First-principles data

We ran DFT-PBE on cubic FeRuSb in F-43m and found that its largest atomic magnetic moment is 2.85 Bohr magnetons, its net magnetization is 0.64 T, its magnitude of the spin polarisation P at the Fermi energy is 90 % and its energy of the lowest non-ferromagnetic order relative to the ferromagnetic state is 88 meV per magnetic atom.
When rhombohedral La3BiSe3 in R3c is calculated with DFT-HSE06, the calculated smallest valence-to-conduction band separation at the same k-point is 0.85 eV.
When tetragonal BeGeV2O8 in P-4 is calculated with DD-r²SCANH with spin-orbit coupling, the minimum direct energy gap less the fundamental gap with the dielectric-dependent hybrid DD-r²SCANH is 0.00 eV.
We ran DFT-r2SCAN on orthorhombic MgIrSi in Pnma and found that its calculated bandgap is 0.00 eV.
When monoclinic MgO2H2(O2) in P2_1/c (no spin) is calculated with DFT-r2SCAN, the D_calc is 2.74 g/cm³ and the cohesive energy per atom is 3.59 eV/atom.
When tetragonal Tl2CdPdCl6 in I4/mmm is calculated with DFT-r2SCAN, the ΔH_f is -1.05 eV/atom.
We ran DFT-r2SCAN on orthorhombic HfIrBe in Pnma and found that its ΔH_f is -0.83 eV/atom.
We ran DFT-r2SCAN on Ti6TlSb in Pm-3 (remark: the magnetic order is undecided) and found that its largest atomic magnetic moment is 0.80 Bohr magnetons, its net magnetization is 0.54 T, its magnitude of the spin polarisation P at the Fermi energy is 10 % and its energy of the lowest non-ferromagnetic order relative to the ferromagnetic state is 3 meV per magnetic atom.
When orthorhombic Na2PdS2 in Cmc2_1 is calculated with r²SCAN+rVV10, the D_calc is 3.67 g/cm³, the E_compound − E_competing phases is -36 meV per atom and the cohesive energy per atom is 3.56 eV/atom.
When tetragonal RbAlSb2 in P-42_1m is calculated with r²SCAN+rVV10, the ΔH_f is -0.34 eV/atom.
When Os2SiB2 in Cmmm is calculated with DFT-r2SCAN, the average volume per atom is 10.5 A^3/atom.
When orthorhombic Rb2AgTaS4 in Fddd is calculated with HSEsol, the ΔH_f is -1.16 eV/atom.